{"compound": "Fm-3m Pd(110) on F-43m BAs(110)", "method": "r2SCAN+rVV10 with HSE06 band edges", "remark": "this method failed a lab check: a barrier's change between two metals on one substrate", "ΦBn [eV]": 1.45, "ΦBp [eV]": 0.306}
{"compound": "Fm-3m Pt(111) on P-3m1 Ge2Sb2Te5(0001)", "method": "r2SCAN+rVV10 with HSE06 band edges", "remark": "this method failed a lab check: a barrier's change between two metals on one substrate", "ΦBn [eV]": 0.203, "ΦBp [eV]": 0.130}
{"compound": "hexagonal BN(0001) grown on hexagonal CdSe(0001)A", "method": "r2SCAN+rVV10", "separation work [J m⁻²]": 0.353, "smallest cross-interface atomic separation [Å]": 3.21, "interface dipole potential [eV]": -0.630}
{"compound": "film of Au(111) on BaTe(100)", "method": "r2SCAN+rVV10 with HSE06 band edges", "remark": "this method failed a lab check: a barrier's change between two metals on one substrate", "ΦBn [eV]": 0.816, "ΦBp [eV]": 1.23}
{"compound": "I4/mmm In(101) on Pm-3m ScF3(110)", "method": "r2SCAN+rVV10", "smallest cross-interface atomic separation [Å]": 2.70, "interface dipole potential [eV]": -0.866}
{"compound": "Immm V3B4(001) on Pnma BaI2(100)", "method": "r2SCAN+rVV10", "remark": "this method failed a lab check: work of separation", "separation work [J m⁻²]": 0.817}
{"compound": "WC(10-10) grown on SnO2(110)", "method": "r2SCAN+rVV10", "remark": "this method failed a lab check: work of separation", "separation work [J m⁻²]": 1.49}
{"compound": "PtSeS/MoxW1−xSe2 (x = 0.5) vdW heterojunction", "method": "r2SCAN+rVV10 with HSE06 band edges", "remark": "this method failed a lab check: barrier for holes", "valence band offset ΔEv (positive if lower in PtSeS) [eV]": 1.18}
{"compound": "Ti2Zr2YCa2LiO12", "space_group": "P42", "method": "r2SCAN meta-GGA", "atomic volume [Å^3/atom]": 11.8}
{"compound": "InGaAs2(001)/TiN interface", "method": "r2SCAN with HSE06 band edges", "remark": "this method failed a lab check: a barrier's change between two contacts on one III–V crystal; this method failed a lab check: a barrier's change between two nitrides or other such compounds on Si or Ge", "ΦBn [eV]": -0.00701, "ΦBp [eV]": 0.526}
{"compound": "Fm-3m AgBr(100) on I4/m Ba2CaWO6(001)", "method": "r2SCAN+rVV10 with HSE06 band edges", "valence band offset ΔEv (positive if lower in Ba2CaWO6) [eV]": 1.45, "conduction band offset ΔEc (positive if lower in Ba2CaWO6) [eV]": -0.847}
{"compound": "Rh(001)–Y2Si2O7(110) interface", "method": "r2SCAN+rVV10", "remark": "this method failed a lab check: a work of adhesion's change between two substrates", "ideal work of separation (W_sep) [J m⁻²]": 1.35, "work of adhesion (limited to the metal's work of cohesion) [J m⁻²]": 1.35, "wetting angle θ [°]": 124}